Computed values

We ran PBEsol on r²SCAN+rVV10 geometries on a Pca2_1 ZrO2 (011) slab in vacuum (8 cation layers) (polar c direction, ε_∥ = -3% (biaxial), both faces bare) (remark: not checked against measurements) and found that its energy of the equally strained parent crystal relative to the unstrained bulk monoclinic (P21/c) phase is 108.6 meV per cation.